Simulation summary

Cd2SiAs2Br2(001) surface (P-4m2, #115)
functional: r2SCAN+rVV10
ionization potential (IP): 5.87 eV